Relaxed structures from a DFT study of an O vacancy near the interface of orthorhombic HfO2(100) on amorphous SiO2

They can include metastable forms and reference structures, such as a clean host or a free molecule. Learned potentials proposed many of the starting structures, and made any amorphous part.

A periodic cell (Hf50O173Si37, charge +2), relaxed in HSE06:
260
Lattice="11.2608 0 0 0.0512 11.2991 0 0 0 25.829" pbc="T T T"
O 9.627 7.957 0.019
O 11.133 10.204 0.034
O 2.867 5.999 0.081
O 6.673 1.093 0.205
O 4.913 7.682 0.199
O 9.231 1.916 0.321
O 0.325 6.748 0.315
O 7.218 8.843 0.274
O 2.413 10.902 0.367
O 4.832 4.14 0.547
Hf 2.382 1.786 0.898
Hf 1.086 4.948 0.908
Hf 9.054 4.118 0.963
Hf 3.524 9.278 1.046
Hf 4.577 5.935 1.249
Hf 11.245 8.551 1.174
Hf 6.784 10.672 1.265
Hf 10.391 0.589 1.413
Hf 5.87 2.78 1.422
Hf 8.176 7.367 1.401
O 8.736 10.689 1.758
O 4.171 1.644 1.857
O 10.839 3.715 1.857
O 6.509 6.191 1.929
O 1.853 8.399 1.923
O 0.893 1.08 2.446
O 1.951 3.345 2.397
O 5.287 10.034 2.4
O 7.633 3.328 2.504
O 3.102 5.56 2.533
O 9.883 7.884 2.549
O 8.831 5.591 2.585
O 4.142 7.826 2.64
O 10.986 10.169 2.66
O 6.424 1.001 2.765
O 0.718 6.104 2.965
O 7.474 8.621 2.999
O 2.996 10.717 3.015
O 9.726 1.603 3.122
O 5.251 3.988 3.2
Hf 4.562 0.489 3.625
Hf 0.173 2.809 3.604
Hf 2.388 7.278 3.603
Hf 7.011 5.101 3.677
Hf 9.249 9.635 3.697
Hf 3.29 3.978 3.786
Hf 5.624 8.532 3.93
Hf 10.259 6.264 4.003
Hf 1.233 10.838 3.963
Hf 7.888 1.786 4.055
O 10.262 4.211 4.533
O 5.774 6.474 4.549
O 1.274 8.77 4.495
O 8.088 11.027 4.524
O 3.622 2.056 4.561
O 0.508 1.279 5.029
O 5.065 10.281 5.005
O 3.085 5.578 5.124
O 9.563 8.043 5.052
O 1.646 3.532 5.154
O 7.142 3.57 5.175
O 8.442 5.785 5.214
O 3.873 8.085 5.231
O 10.685 10.328 5.249
O 6.211 1.209 5.367
O 0.338 6.52 5.638
O 6.913 8.735 5.666
O 2.509 11.103 5.673
O 9.105 2.031 5.768
Hf 2.306 1.813 6.267
Hf 9.082 4.068 6.31
Hf 4.572 6.523 6.343
Hf 0.102 8.599 6.251
Hf 6.869 10.739 6.262
Hf 10.335 0.628 6.613
Hf 1.403 5.098 6.638
Hf 8.118 7.38 6.597
Hf 3.634 9.704 6.606
Hf 5.997 2.673 6.797
O 6.413 6.205 7.101
O 1.938 8.561 7.131
O 4.146 1.768 7.203
O 10.923 3.985 7.156
O 8.662 10.785 7.167
O 0.855 1.139 7.579
O 3.175 5.686 7.646
O 9.903 7.907 7.619
O 5.404 10.229 7.648
O 7.682 3.39 7.795
O 8.747 5.664 7.821
O 4.288 7.99 7.822
O 11.012 10.181 7.8
O 2.022 3.389 7.874
O 6.536 1.148 8.01
O 5.218 4.007 8.217
O 0.795 6.233 8.311
O 7.522 8.553 8.295
O 9.783 1.729 8.42
O 3.08 10.805 8.358
Hf 0.214 2.876 8.931
Hf 6.943 5.195 8.902
Hf 2.504 7.417 8.872
Hf 9.223 9.696 8.875
Hf 4.724 0.621 8.986
Hf 10.203 6.382 9.176
Hf 1.228 10.79 9.151
Hf 3.439 4.022 9.335
Hf 5.718 8.683 9.301
Hf 7.978 1.908 9.416
O 5.707 6.592 9.65
O 1.214 8.732 9.636
O 10.285 4.315 9.807
O 3.551 1.969 9.978
O 8.287 11.208 9.962
O 0.653 1.231 10.09
O 2.746 5.812 10.215
O 9.587 8.129 10.205
O 10.697 10.339 10.348
O 5.148 10.428 10.263
O 7.287 3.701 10.399
O 8.403 5.947 10.372
O 3.891 8.165 10.474
O 6.191 1.437 10.618
O 1.634 3.537 10.569
O 7.01 8.93 10.925
O 4.696 4.3 10.959
O 0.029 6.533 10.987
O 2.278 10.823 11.088
O 9.136 2.197 11.167
Hf 4.459 6.392 11.404
Hf 0.147 8.627 11.432
Hf 2.183 1.55 11.507
Hf 9.021 4.271 11.498
Hf 9.98 0.392 11.69
Hf 6.729 10.922 11.687
Hf 1.257 5.25 11.84
Hf 8.227 7.533 11.826
Hf 5.912 3.038 12.102
O 6.373 6.35 12.12
O 1.854 8.204 12.247
Hf 3.361 9.483 12.308
O 10.841 3.981 12.48
O 0.314 1.478 12.591
O 8.458 11.047 12.586
O 3.042 5.787 12.793
O 3.492 0.984 12.924
O 9.889 8.153 12.855
O 10.985 10.271 12.916
O 8.77 5.792 12.963
O 6.098 1.266 13.117
O 4.62 7.737 13.107
O 5.197 10.355 13.073
O 1.907 3.278 13.226
O 7.473 3.8 13.194
Si 0.295 2.868 13.399
O 4.53 3.422 13.516
Si 6.096 7.216 13.536
O 7.282 8.258 13.499
O 0.838 5.844 13.74
Si 4.801 0.511 13.773
Si 10.333 9.239 14.01
Si 7.809 5.146 14.133
O 2.723 9.848 14.149
Si 2.314 6.116 14.293
Si 3.175 3.502 14.355
O 6.467 5.999 14.575
O 10.976 2.672 14.836
O 0.347 8.672 14.796
O 2.916 4.877 15.142
O 9.198 9.582 15.098
O 2.591 7.431 15.154
Si 1.909 8.906 15.166
O 4.761 0.675 15.39
O 2.858 2.332 15.422
O 8.684 4.984 15.464
O 0.368 0.293 15.94
Si 11.007 1.757 16.174
Si 4.086 1.829 16.347
O 9.481 7.349 16.42
O 5.021 3.161 16.496
O 9.459 1.558 16.579
Si 9.192 8.937 16.606
Si 9.385 5.769 16.715
O 1.822 9.526 16.671
O 10.781 5.017 17.033
Si 0.58 10.464 17.119
O 0.544 2.63 17.27
O 7.454 3.085 17.269
O 7.771 9.161 17.394
O 10.442 9.655 17.361
Si 6 3.597 17.711
O 3.645 1.402 17.846
Si 8.644 2.176 17.827
Si 11.044 3.802 18.088
O 6.061 5.169 18.113
O 8.599 5.566 18.09
O 0.848 0.004 18.465
O 7.999 0.979 18.68
O 9.689 3.097 18.66
Si 7.05 8.92 18.857
O 5.516 2.77 19.008
Si 7.299 5.816 18.976
O 5.434 9.064 19.132
Si 4.219 1.865 19.31
O 0.672 4.295 19.313
O 7.282 7.387 19.253
O 1.252 6.875 19.649
O 7.757 9.947 19.885
Si 0.318 10.925 19.923
Si 8.406 0.093 19.96
O 0.532 9.348 20.019
O 10.034 11.251 20.019
O 4.679 0.557 20.11
Si 1.134 5.417 20.339
O 3.261 2.672 20.358
O 7.429 5.079 20.401
O 3.058 8.697 20.377
Si 1.521 8.211 20.523
Si 4.663 8.784 20.55
O 2.592 5.101 20.927
O 0.984 0.441 21.101
O 5.05 4.364 21.191
O 7.986 0.891 21.279
O 5.192 7.441 21.293
Si 3.541 3.909 21.397
O 0.133 5.511 21.618
Si 4.665 0.181 21.683
Si 6.552 4.628 21.671
O 5.032 9.911 21.66
O 1.021 7.932 22.048
O 7.194 3.273 22.252
O 3.248 0.435 22.361
Si 7.21 1.679 22.41
Si 1.675 0.645 22.52
O 5.724 1.066 22.521
O 6.458 5.775 22.82
Si 0.4 6.615 22.771
Si 5.447 7.041 22.835
O 3.351 3.663 23.001
O 1.372 2.109 23.146
O 4.052 6.755 23.591
O 1.211 10.86 23.63
O 10.315 6.747 23.657
O 6.164 8.231 23.709
O 8.028 1.427 23.797
O 1.565 6.22 23.81
Si 2.501 2.829 24.088
Si 2.779 6.963 24.584
O 3.313 1.733 24.944
Si 10.117 6.417 25.238
O 2.598 8.472 25.159
Si 5.863 8.701 25.197
Si 1.106 11.04 25.205
Si 7.856 1.934 25.283
O 1.853 3.541 25.469
O 10.601 4.772 25.509
O 5.19 10.117 25.614
O 0.551 1.204 25.744
O 7.363 3.423 25.688
O 8.57 5.878 25.812

A periodic cell (Hf50O173Si37, charge +1, net moment 1 μB), relaxed in HSE06:
260
Lattice="11.2608 0 0 0.0512 11.2991 0 0 0 25.829" pbc="T T T"
O 9.64 7.959 0.023
O 11.153 10.21 0.039
O 2.876 6.008 0.108
O 6.698 1.088 0.177
O 4.929 7.668 0.209
O 9.257 1.913 0.312
O 0.342 6.757 0.322
O 7.232 8.841 0.276
O 2.433 10.909 0.379
O 4.856 4.143 0.5
Hf 2.393 1.806 0.927
Hf 1.102 4.963 0.948
Hf 9.075 4.115 0.967
Hf 3.536 9.285 1.07
Hf 11.251 8.561 1.188
Hf 4.596 5.915 1.262
Hf 6.798 10.681 1.261
Hf 10.41 0.596 1.427
Hf 5.88 2.782 1.394
Hf 8.187 7.367 1.407
O 4.207 1.608 1.811
O 8.748 10.693 1.758
O 10.868 3.705 1.858
O 6.529 6.184 1.912
O 1.858 8.408 1.907
O 0.921 1.081 2.45
O 1.998 3.357 2.445
O 5.307 10.035 2.401
O 7.652 3.325 2.47
O 3.145 5.549 2.573
O 8.844 5.587 2.585
O 4.15 7.841 2.643
O 9.887 7.891 2.556
O 6.449 1.003 2.742
O 10.992 10.177 2.669
O 0.721 6.109 2.959
O 7.48 8.618 3.003
O 3.011 10.685 3.015
O 9.749 1.613 3.116
O 5.271 3.969 3.142
Hf 4.58 0.494 3.605
Hf 0.22 2.818 3.614
Hf 2.408 7.279 3.612
Hf 7.016 5.093 3.669
Hf 9.245 9.644 3.706
Hf 3.352 4.014 3.898
Hf 5.63 8.543 3.948
Hf 7.905 1.797 4.038
Hf 10.262 6.269 4.012
Hf 1.252 10.832 3.972
O 3.525 1.983 4.489
O 10.284 4.214 4.529
O 5.772 6.474 4.518
O 1.264 8.752 4.497
O 8.079 11.041 4.527
O 0.51 1.278 5.025
O 5.059 10.3 5.01
O 7.21 3.561 5.118
O 2.906 5.709 5.094
O 9.548 8.056 5.053
O 1.662 3.535 5.194
O 8.438 5.794 5.206
O 3.902 8.072 5.235
O 10.682 10.329 5.248
O 6.178 1.259 5.33
O 0.255 6.512 5.683
O 6.915 8.762 5.676
O 2.478 11.065 5.699
O 9.121 2.025 5.758
Hf 2.306 1.804 6.266
Hf 9.077 4.068 6.297
Hf 4.561 6.425 6.307
Hf 0.089 8.595 6.253
Hf 6.843 10.804 6.263
Hf 10.33 0.625 6.606
Hf 1.38 5.1 6.644
Hf 8.101 7.387 6.592
Hf 3.636 9.67 6.605
Hf 5.908 2.789 6.713
O 6.407 6.189 7.098
O 1.929 8.534 7.128
O 4.126 1.749 7.189
O 10.91 3.972 7.162
O 8.648 10.785 7.163
O 0.843 1.135 7.581
O 9.883 7.917 7.623
O 5.401 10.213 7.644
O 7.641 3.408 7.742
O 3.162 5.649 7.653
O 8.749 5.662 7.818
O 4.281 7.952 7.822
O 11.004 10.175 7.798
O 1.997 3.381 7.9
O 6.504 1.169 7.958
O 5.231 3.966 8.337
O 0.784 6.234 8.325
O 7.511 8.53 8.312
O 9.759 1.733 8.414
O 3.076 10.785 8.361
Hf 0.197 2.87 8.93
Hf 6.933 5.195 8.896
Hf 2.501 7.405 8.864
Hf 9.205 9.694 8.864
Hf 4.726 0.631 8.955
Hf 1.225 10.785 9.14
Hf 10.188 6.387 9.171
Hf 3.425 4.015 9.335
Hf 5.699 8.674 9.288
Hf 7.933 1.909 9.363
O 1.213 8.729 9.637
O 5.691 6.58 9.661
O 10.282 4.322 9.81
O 8.252 11.208 9.939
O 3.53 1.954 9.973
O 0.637 1.221 10.092
O 2.735 5.809 10.222
O 9.575 8.13 10.209
O 5.144 10.43 10.242
O 10.678 10.337 10.336
O 7.28 3.698 10.39
O 8.392 5.946 10.371
O 3.88 8.164 10.487
O 6.172 1.443 10.598
O 1.615 3.528 10.589
O 6.988 8.922 10.933
O 4.66 4.292 11.003
O 11.278 6.536 10.992
O 9.12 2.196 11.14
O 2.264 10.816 11.093
Hf 4.451 6.383 11.409
Hf 0.135 8.63 11.421
Hf 2.172 1.547 11.499
Hf 9.014 4.261 11.481
Hf 9.967 0.402 11.667
Hf 6.717 10.923 11.658
Hf 1.243 5.249 11.835
Hf 8.215 7.531 11.82
Hf 5.9 3.038 12.091
O 6.367 6.341 12.126
O 1.835 8.205 12.259
Hf 3.35 9.474 12.293
O 10.827 3.978 12.485
O 0.298 1.477 12.592
O 8.448 11.046 12.563
O 3.023 5.788 12.798
O 3.478 0.991 12.926
O 9.879 8.155 12.856
O 10.972 10.278 12.906
O 8.765 5.786 12.957
O 6.089 1.26 13.102
O 4.612 7.724 13.119
O 5.181 10.354 13.057
O 1.901 3.272 13.233
O 7.464 3.793 13.193
Si 0.288 2.867 13.396
O 4.534 3.411 13.54
Si 6.09 7.207 13.539
O 7.278 8.247 13.51
O 0.82 5.835 13.745
Si 4.791 0.508 13.758
Si 10.323 9.248 13.998
Si 7.804 5.141 14.122
O 2.722 9.843 14.149
Si 2.297 6.11 14.292
Si 3.169 3.498 14.357
O 6.464 5.989 14.581
O 10.984 2.677 14.842
O 0.334 8.688 14.799
O 2.904 4.874 15.144
O 9.192 9.591 15.097
O 2.568 7.425 15.159
Si 1.901 8.906 15.159
O 4.759 0.673 15.38
O 2.852 2.333 15.435
O 8.683 4.983 15.457
O 0.373 0.298 15.948
Si 11.015 1.763 16.176
Si 4.088 1.824 16.341
O 9.48 7.352 16.418
O 5.025 3.155 16.497
O 9.466 1.563 16.582
Si 9.191 8.94 16.598
Si 9.382 5.77 16.703
O 1.818 9.522 16.67
O 10.778 5.02 17.033
Si 0.581 10.463 17.12
O 0.545 2.634 17.28
O 7.457 3.085 17.273
O 7.77 9.16 17.392
O 10.438 9.66 17.362
Si 6.002 3.595 17.709
O 3.658 1.396 17.847
Si 8.649 2.178 17.828
Si 11.043 3.81 18.091
O 6.059 5.168 18.108
O 8.596 5.568 18.08
O 0.853 0 18.47
O 8.009 0.975 18.676
O 9.69 3.102 18.665
Si 7.054 8.919 18.856
O 5.522 2.772 19.01
Si 7.298 5.815 18.969
O 5.44 9.068 19.143
Si 4.227 1.864 19.311
O 0.668 4.308 19.316
O 7.28 7.385 19.25
O 1.263 6.882 19.658
O 7.772 9.941 19.882
Si 0.328 10.929 19.932
Si 8.415 0.091 19.958
O 0.54 9.351 20.031
O 10.042 11.254 20.025
O 4.692 0.56 20.115
Si 1.145 5.422 20.346
O 3.269 2.671 20.359
O 7.429 5.076 20.392
O 3.067 8.704 20.388
Si 1.531 8.216 20.536
Si 4.673 8.789 20.565
O 2.606 5.098 20.918
O 0.991 0.446 21.111
O 5.058 4.356 21.201
O 7.983 0.887 21.271
O 5.198 7.446 21.307
Si 3.546 3.905 21.406
O 0.154 5.514 21.63
Si 4.674 0.19 21.692
Si 6.561 4.626 21.671
O 5.043 9.92 21.67
O 1.032 7.935 22.058
O 7.213 3.274 22.242
O 3.254 0.448 22.359
Si 7.224 1.68 22.411
Si 1.681 0.658 22.534
O 5.734 1.076 22.526
O 6.476 5.777 22.814
Si 0.421 6.616 22.789
Si 5.459 7.038 22.85
O 3.348 3.665 23.006
O 1.372 2.123 23.15
O 4.07 6.733 23.604
O 1.226 10.871 23.642
O 10.335 6.746 23.667
O 6.173 8.228 23.719
O 8.059 1.428 23.783
O 1.592 6.224 23.817
Si 2.499 2.839 24.108
Si 2.801 6.965 24.606
O 3.307 1.734 24.947
O 2.63 8.479 25.152
Si 5.871 8.692 25.212
Si 1.129 11.05 25.221
Si 7.886 1.932 25.274
Si 10.137 6.419 25.252
O 1.867 3.556 25.489
O 10.627 4.779 25.523
O 5.202 10.111 25.617
O 7.394 3.423 25.663
O 0.57 1.214 25.754
O 8.591 5.876 25.815

A periodic cell (Hf50O173Si37), relaxed in HSE06:
260
Lattice="11.2608 0 0 0.0512 11.2991 0 0 0 25.829" pbc="T T T"
O 9.639 7.966 0.025
O 11.166 10.214 0.042
O 6.713 1.071 0.156
O 2.867 6.009 0.157
O 4.93 7.647 0.218
O 9.27 1.906 0.301
O 0.335 6.758 0.33
O 7.234 8.836 0.274
O 2.445 10.917 0.388
O 4.86 4.141 0.466
Hf 2.4 1.833 0.944
Hf 9.067 4.116 0.967
Hf 1.084 4.949 0.956
Hf 3.542 9.297 1.097
Hf 11.253 8.566 1.196
Hf 4.608 5.889 1.286
Hf 6.809 10.678 1.264
Hf 10.422 0.604 1.437
Hf 5.882 2.78 1.373
Hf 8.189 7.369 1.419
O 4.222 1.59 1.787
O 8.759 10.699 1.756
O 10.858 3.703 1.855
O 6.539 6.179 1.902
O 1.855 8.416 1.905
O 7.668 3.318 2.439
O 2.008 3.388 2.419
O 5.316 10.048 2.404
O 0.943 1.087 2.451
O 8.844 5.588 2.587
O 4.153 7.872 2.647
O 9.888 7.896 2.561
O 6.465 1.006 2.725
O 3.222 5.558 2.662
O 10.997 10.185 2.675
O 0.729 6.109 2.952
O 7.48 8.636 2.994
O 3.021 10.672 3.017
O 9.767 1.616 3.113
O 5.295 3.951 3.089
Hf 4.594 0.504 3.599
Hf 0.263 2.834 3.608
Hf 2.423 7.286 3.618
Hf 7.008 5.085 3.673
Hf 9.243 9.652 3.712
Hf 7.921 1.803 4.024
Hf 3.431 4.043 4.016
Hf 10.269 6.265 4.015
Hf 5.632 8.558 3.967
Hf 1.266 10.834 3.98
O 3.484 1.961 4.451
O 10.298 4.215 4.523
O 5.796 6.502 4.495
O 1.26 8.751 4.504
O 8.075 11.055 4.529
O 0.516 1.283 5.018
O 9.542 8.065 5.05
O 5.054 10.314 5.017
O 7.257 3.551 5.079
O 2.806 5.768 5.118
O 1.665 3.54 5.198
O 8.439 5.798 5.209
O 3.921 8.051 5.241
O 10.681 10.334 5.247
O 6.156 1.294 5.306
O 0.211 6.509 5.708
O 6.93 8.792 5.68
O 2.471 11.054 5.71
O 9.131 2.022 5.754
Hf 2.313 1.811 6.26
Hf 9.074 4.066 6.29
Hf 4.568 6.317 6.269
Hf 0.083 8.594 6.252
Hf 6.83 10.855 6.269
Hf 10.333 0.629 6.597
Hf 5.825 2.886 6.636
Hf 8.092 7.398 6.584
Hf 3.64 9.641 6.603
Hf 1.378 5.105 6.65
O 6.411 6.196 7.101
O 1.918 8.527 7.132
O 4.125 1.743 7.178
O 10.905 3.965 7.163
O 8.645 10.79 7.163
O 0.839 1.14 7.577
O 9.872 7.929 7.626
O 5.4 10.207 7.637
O 7.606 3.427 7.704
O 3.151 5.644 7.681
O 8.754 5.664 7.82
O 4.266 7.953 7.848
O 11.003 10.176 7.797
O 6.501 1.16 7.942
O 1.986 3.38 7.91
O 0.775 6.24 8.333
O 7.507 8.527 8.324
O 9.746 1.743 8.41
O 5.231 3.959 8.373
O 3.076 10.783 8.36
Hf 4.731 0.639 8.931
Hf 0.188 2.87 8.924
Hf 6.93 5.198 8.886
Hf 2.504 7.403 8.859
Hf 9.199 9.7 8.856
Hf 1.227 10.784 9.129
Hf 10.181 6.395 9.166
Hf 7.904 1.916 9.323
Hf 3.417 4.025 9.327
Hf 5.687 8.672 9.275
O 1.216 8.733 9.644
O 5.684 6.577 9.67
O 10.284 4.33 9.813
O 8.249 11.216 9.941
O 3.527 1.955 9.967
O 0.638 1.219 10.085
O 2.728 5.815 10.236
O 9.57 8.137 10.213
O 5.149 10.435 10.228
O 10.674 10.342 10.331
O 7.277 3.701 10.38
O 8.387 5.95 10.372
O 3.879 8.168 10.514
O 6.166 1.452 10.59
O 1.607 3.531 10.595
O 6.979 8.922 10.945
O 4.647 4.292 11.019
O 11.271 6.543 10.997
O 9.113 2.201 11.129
O 2.264 10.816 11.095
Hf 4.452 6.383 11.414
Hf 0.13 8.637 11.415
Hf 2.172 1.55 11.483
Hf 9.013 4.259 11.468
Hf 9.95 0.41 11.649
Hf 6.714 10.927 11.639
Hf 1.237 5.253 11.829
Hf 8.21 7.534 11.817
Hf 5.897 3.041 12.076
O 6.368 6.337 12.135
O 1.821 8.214 12.276
Hf 3.344 9.471 12.282
O 10.821 3.979 12.489
O 0.29 1.478 12.584
O 8.441 11.05 12.562
O 3.015 5.79 12.802
O 3.47 1 12.927
O 9.873 8.158 12.859
O 10.962 10.288 12.903
O 8.766 5.784 12.956
O 5.172 10.356 13.046
O 6.084 1.262 13.091
O 4.612 7.715 13.137
O 1.899 3.272 13.232
O 7.459 3.789 13.191
Si 0.288 2.865 13.388
O 4.538 3.41 13.548
Si 6.091 7.201 13.546
O 7.281 8.239 13.523
Si 4.786 0.511 13.744
O 0.812 5.832 13.749
Si 10.318 9.257 13.992
Si 7.804 5.136 14.113
O 2.728 9.843 14.155
Si 2.288 6.108 14.291
Si 3.167 3.498 14.351
O 6.468 5.982 14.588
O 11 2.674 14.844
O 0.327 8.705 14.805
O 2.898 4.872 15.145
O 9.19 9.593 15.101
O 2.554 7.42 15.165
Si 1.899 8.906 15.153
O 4.761 0.676 15.371
O 2.849 2.337 15.437
O 8.686 4.977 15.453
O 0.379 0.295 15.96
Si 11.024 1.762 16.174
Si 4.09 1.823 16.331
O 9.485 7.347 16.42
O 5.024 3.156 16.498
O 9.471 1.565 16.574
Si 9.194 8.936 16.597
Si 9.382 5.764 16.696
O 1.82 9.514 16.673
O 10.776 5.013 17.036
Si 0.585 10.453 17.124
O 0.544 2.628 17.291
O 7.459 3.082 17.265
O 7.772 9.148 17.398
O 10.438 9.655 17.367
Si 6.004 3.591 17.706
O 3.667 1.39 17.84
Si 8.649 2.171 17.818
Si 11.037 3.804 18.095
O 6.062 5.163 18.113
O 8.595 5.564 18.076
O 0.913 11.279 18.48
O 8.008 0.962 18.658
O 9.682 3.094 18.665
Si 7.054 8.908 18.861
O 5.533 2.763 19.006
Si 7.303 5.807 18.973
O 5.44 9.048 19.15
Si 4.235 1.856 19.304
O 0.65 4.304 19.328
O 7.288 7.377 19.262
O 1.249 6.876 19.667
Si 8.412 0.089 19.948
O 7.765 9.94 19.883
Si 0.326 10.919 19.94
O 10.039 11.248 20.012
O 4.702 0.554 20.11
O 0.528 9.341 20.056
O 3.275 2.665 20.347
O 7.436 5.067 20.395
Si 1.141 5.416 20.356
O 3.062 8.696 20.379
Si 1.527 8.207 20.547
Si 4.667 8.775 20.572
O 2.613 5.091 20.9
O 0.978 0.44 21.121
O 5.06 4.353 21.189
O 7.983 0.898 21.253
O 5.179 7.434 21.324
Si 3.549 3.898 21.398
Si 4.675 0.184 21.688
Si 6.56 4.621 21.672
O 0.17 5.502 21.652
O 5.035 9.913 21.668
O 1.051 7.92 22.072
O 7.207 3.267 22.242
O 3.252 0.452 22.342
Si 7.229 1.673 22.41
Si 1.68 0.659 22.54
O 5.742 1.061 22.522
O 6.476 5.771 22.812
Si 0.438 6.606 22.814
Si 5.448 7.025 22.869
O 3.349 3.658 22.993
O 1.371 2.13 23.139
O 4.071 6.701 23.631
O 10.343 6.751 23.673
O 6.161 8.22 23.726
O 1.239 10.877 23.653
O 8.075 1.418 23.77
O 1.603 6.214 23.843
Si 2.496 2.842 24.107
Si 2.809 6.956 24.646
O 3.303 1.738 24.941
O 2.639 8.477 25.159
Si 5.865 8.678 25.228
Si 1.145 11.059 25.237
Si 7.901 1.921 25.266
Si 10.137 6.424 25.262
O 1.863 3.57 25.47
O 10.624 4.779 25.517
O 7.404 3.414 25.636
O 5.199 10.1 25.623
O 0.582 1.223 25.759
O 8.591 5.881 25.815
